Computed values

Ti3Fe2Co (P4/mmm, #123); r2SCAN; C_abs/V of a small sphere in water (400–700 nm): 9.0 μm²/μm³; C_abs/V of a small sphere in water (700–1350 nm): 4.3 μm²/μm³
MgSnSb (P21/m, #11); r²SCAN+rVV10; C_abs/V of a small sphere in water (400–700 nm): 11 μm²/μm³; C_abs/V of a small sphere in water (700–1350 nm): 6.0 μm²/μm³
Ca2AgSi (P21/m); r2SCAN; C_abs/V of a small sphere in water (400–700 nm): 24 μm²/μm³; C_abs/V of a small sphere in water (700–1350 nm): 5.0 μm²/μm³
cubic SrFeO3; r²SCAN+U; C_abs/V of a small sphere in water (400–700 nm): 15 μm²/μm³; C_abs/V of a small sphere in water (700–1350 nm): 17 μm²/μm³
BiCuIn4Se8 (R3m, #160); r²SCAN+rVV10; C_abs/V of a small sphere in water (400–700 nm): 6.1 μm²/μm³; C_abs/V of a small sphere in water (700–1350 nm): 1.2 μm²/μm³
V4Cr3Co (Pmmm, #47); r2SCAN; C_abs/V of a small sphere in water (400–700 nm): 7.9 μm²/μm³; C_abs/V of a small sphere in water (700–1350 nm): 4.2 μm²/μm³
Rh3P2 (P-4m2, #115); r2SCAN; C_abs/V of a small sphere in water (400–700 nm): 9.9 μm²/μm³; C_abs/V of a small sphere in water (700–1350 nm): 5.8 μm²/μm³
BaCuN (P42/mmc, #131); r2SCAN; C_abs/V of a small sphere in water (400–700 nm): 12 μm²/μm³; C_abs/V of a small sphere in water (700–1350 nm): 3.7 μm²/μm³